According to PBEsol, Ga substituting for Al in NbMnIrAl (F-43m) (25% Ga) (remark: doubtful: the average over energy may be far from the value at the Fermi level itself, and can even change the other way) has an average DOS within approximately ±0.4 eV of the Fermi level of 0.302 states/eV per atom. According to HSE06, hafnium on the niobium site (HfNb) in CrTa₂NbC₄ (R3m) (substitution level 1/4) has an average DOS within approximately ±0.4 eV of the Fermi level of 0.224 states/eV per atom, a spin polarization near the Fermi level of -3.48 %, a total spin moment per cell of 9.989 μB and a highest spin moment of any atom of 2.496 μB. According to HISS, BaRh3B2 (P6/mmm) has an average DOS within approximately ±0.4 eV of the Fermi level of 0.181 states/eV per atom. At the PBEsol level, a neutral vacancy on the gold sublattice (VAu) (site 1 of 2) in MgAu₆In (P-6m2) (24 atoms per supercell) shows an average DOS within approximately ±0.4 eV of the Fermi level of 0.335 states/eV per atom. According to r2SCAN, Ta4NbMo2 (Cmmm) has an average DOS within approximately ±0.4 eV of the Fermi level of 0.854 states/eV per atom and a ΔE_mix vs. P6/mmm Ta₄Nb₃ and P6/mmm Ta₄Mo₃ of -5.087 meV/atom. At the HSE06 level, PdAuAgSn₂ (P3m1) shows an average DOS within approximately ±0.4 eV of the Fermi level of 0.271 states/eV per atom. According to SOGGA, K substituting for Ba in BaMg2Ga6 (Immm) (1 in 4) has an average DOS within approximately ±0.4 eV of the Fermi level of 0.338 states/eV per atom. At the BEEF-vdW level, Ba₅Au₂Ga (I4/mcm) shows an average DOS within approximately ±0.4 eV of the Fermi level of 1.081 states/eV per atom.